First-principles data

With r2SCAN+rVV10, we obtain for Cs2HgSnCl6 (Fm-3m) a volume of 31.3 Å³ per atom. Calculations on HfRhZn$_{3}$ (P2$_{1}$/m) with r2SCAN meta-GGA yield a mean Bader basin volume (Hf) of 14.8 Å³, a mean Bader basin volume (Rh) of 19.7 Å³ and a mean Bader basin volume (Zn) of 14.2 Å³. Calculations on NdZn3 (Pnma) with r2SCAN meta-GGA yield a plasma frequency of 3.24 eV, a rms Fermi velocity of 3.71 ×10⁵ m/s, a resistivity times mean free path of 18.9 ×10⁻¹⁶ Ω m², a lowest plasma frequency of 3.18 eV, a highest plasma frequency of 3.28 eV and a resistivity times mean free path along best axis of 18.8 ×10⁻¹⁶ Ω m². Calculations on GeS (Fddd) with r2SCAN meta-GGA yield a mean Bader charge (Ge) of 0.90 e and a mean Bader charge (S) of -0.90 e. Calculations on TiPtCu (Cmcm) with r2SCAN meta-GGA yield a resistivity times mean free path along worst axis of 31.0 ×10⁻¹⁶ Ω m². Calculations on Tm$_{2}$Te$_{5}$ (Cmcm) with r2SCAN+rVV10 yield a unscreened plasma energy of free electrons of 5.72 eV, a least unscreened plasma energy over polarisations of 0.14 eV, a lowest plasmon of 2.33 eV, a width of clear window above plasmon of 0.00 eV, a plasmonic quality −ε1/ε2 at 633 nm of 0.07 and a sunlight absorbed by an opaque piece of 45 %. Calculations on Ag$_{8}$Al$_{2}$Sn (C2/m) with r2SCAN meta-GGA yield a states at the Fermi level of 0.26 per eV per atom. Calculations on SrCoTeO$_{5}$ (C2/c) with r2SCAN+U yield a nearest neighbours (Te–O) of 1.91 Å, a nearest neighbours (Co–O) of 1.95 Å and a nearest neighbours (Sr–O) of 2.53 Å.